compound & system & functional & remark & result \\
\hline
an isolated pair of neutral Be and Kr atoms & lowest electronic state found & scalar-relativistic r²SCAN & - & highest occupied molecular orbital (HOMO) energy at r = 0.8 Å -3.42 eV; highest occupied molecular orbital (HOMO) energy at r = 0.9 Å -3.56 eV; highest occupied molecular orbital (HOMO) energy at r = 1 Å -3.60 eV; highest occupied molecular orbital (HOMO) energy at r = 1.1 Å -3.60 eV; highest occupied molecular orbital (HOMO) energy at r = 1.2 Å -3.57 eV; highest occupied molecular orbital (HOMO) energy at r = 1.3 Å -3.55 eV \\
Si(OEt)4 adsorbed on β-Si3N4(0001) with 6.0 F and 6.0 NH per nm² & coverage 0.67 per nm², intact & r²SCAN+rVV10 & - & Bader charge on the adsorbate (net, positive for electron loss) 0.05 e; vacuum energy level shift on adsorption -0.78 eV \\
water attack facilitated by H$_{3}$PO$_{4}$(aq) on the SiN_x model cluster Si(OH)$_{3}$-NH$_{2}$ with rupture of the Si–N bond & associative pathway, 3 additional explicit waters, etchant concentration 1 mol/L & ωB97M-V/C-PCM//B3LYP-D4 & this method missed its lab check; in ωB97M-V/SMD it lies below a neighboring minimum, so is no barrier from that side & G$_{rel}$ of the 2nd TS (H transfer, 25 °C, reference: reactants at infinite separation) -0.5 kJ mol⁻¹ \\
first intermediate on the reaction profile for Si-O bond breaking in water with HF as the etchant (SiO$_{2}$ represented by the Si(OSiH$_{3}$)(OH)$_{2}$-OH cluster) & 3 further explicit waters, etchant at 1 mol/L, associative path; at this point: adduct & ωB97M-V/SMD//B3LYP-D4 & - & Si-O Wiberg bond order (bond to the leaving group) 0.67; central Si atomic charge (IAO) 1.91 e; IAO-derived partial atomic charge on the O being displaced -0.88 e; bond order (Wiberg) of the new Si–F linkage 0.48 \\
Mo_Zr in a-Cu$_{50}$Zr$_{50}$ & mean across local environments, one per site & r2SCAN meta-GGA & not checked against measurements; a learned potential made the glass; only 1 site gave a value & substitution energy with bulk Mo and bulk Zr as reference states 1.01 eV \\
H-covered Si(001)-2×1 with rebonded SB steps & reaction SiCl4(g) + H* → SiCl3* + HCl(g) (exchange with a surface group; the two bonds swap partners) at a surface Si atom that is rebonded to a step, 4.73 nm² cell & ωB97M-V//r²SCAN+rVV10 & not checked against measurements & adsorption energy before reaction (negative if bound) -0.48 eV; reaction energy ΔE, separated reactants → separated products 0.33 eV; reaction energy to the adsorbed product state, referenced to the separated reactants, before desorption 0.04 eV; desorption energy of the gaseous product 0.29 eV \\
amorphous Si2N2O with 1.7 NH2, 3.4 OH and 3.4 NH per nm² & C atom (in C5HF6O2, which has no bond to the surface; bonded to 3 F and C; one of 2 alike) of reacted hexafluoroacetylacetone (enol) (split into C5HF6O2 (with no bond to the surface) and H (on N)), adsorption density 0.85 nm⁻² & HSE06 ΔSCF on r²SCAN+rVV10 geometries & not checked against measurements; one small patch, and a learned potential made the glass; the surface is metastable, as it has a lower form; other products may be lower & ΔBE(C 1s) vs. Hhfac(g) (C bonded to 3 F and C, heavy neighbors at 1.34, 1.34, 1.34, 1.52 Å) -2.57 eV \\
amorphous SiO2 with 4.1 OH per nm² & reaction [C8H10O2Si]H* + RuO4 → [C8H10O2Si]ORuO2(OH)* at a full inhibitor layer of trimethoxy(phenyl)silane (bound by SiPh(OMe)3 + H* → SiC8H11O2* + CH4O; 2.1 per nm²), 1.45 nm² cell & HSE06-D3(BJ)//r²SCAN+rVV10 & not checked against measurements; its electronic state is in doubt; one patch of a glass that a learned potential made; the slab has a lower form & E$_{TS}$ − E(separated reactants) 0.27 eV; activation energy from the adsorbed state 0.82 eV \\
a free-standing (-111) film of 5 cation layers cut from monoclinic (P21/c) Hf0.5Zr0.5O2 & Hf and Zr in alternate planes, at +3% biaxial strain, bare & r²SCAN+rVV10 & not checked against measurements; the k-mesh can miss a band edge & ionization energy averaged over both surfaces 6.71 eV; electron affinity referenced to the mean vacuum level of the two surfaces 2.67 eV; calculated band gap (counting any surface states) 4.05 eV \\
4H-SiC & Va$_\text{Si}$–F$_\text{i}$ center, 4H polytype, charge -1, spin 1, on the hexagonal site of Si, about Cs symmetry, nucleus: Si with 4 C at 1.82 to 1.90 Å, 1.82 Å from the atom with the most spin, mean of 4 alike & HSE06 hybrid DFT & - & local spin population from Voronoi analysis 0.006 electrons; integrated s spin density inside the atomic PAW sphere -0.003 electrons; l = 1 component of the spin population in the atom's PAW sphere -0.006 electrons; N$_{d}$↑ − N$_{d}$↓ in the atom's PAW sphere 0.008 electrons \\
InGaZnO$_{4}$ (amorphous) & O vacancy (charge +1; the missing O was bonded to 1 In, 1 Ga and 2 Zn; nearest metals Ga at 1.9 Å, Zn at 2.0 Å, In at 2.5 Å, Zn at 2.6 Å and Zn at 3.3 Å) & HSE06 hybrid DFT & not checked against measurements; a learned potential made the glass; it may ionize in a larger cell & ΔE vs. the mean of the q+1 and q−1 charge states (state q never stable if ΔE > 0) 1.05 eV \\
regular zinc-oxygen bond near the interface of amorphous SiO$_{2}$ on amorphous InGaZnO$_{4}$ & 0.6 Å into the amorphous SiO2 from interface 1, total charge 0, reaction: Zn-O + HCl → Zn-Cl + H-O & r²SCAN+rVV10 & one path at one site in one model; not checked against measurements & E$_{IS}$ − E(site⁰) − E(HCl, gas) -0.35 eV; TS energy referenced to the separated reactants, neutral site and gas-phase HCl 2.16 eV; E$_{FS}$ relative to neutral site + HCl(g) 1.78 eV \\